{"formula": "Hf3 S3 Se2 Te1", "case": "neutral V_Hf (next to 5 S and 1 Se) in a sheet, 27-atom supercell, elemental reference states", "xc": "HSE06 hybrid DFT", "formation energy E_f [eV]": 6.77}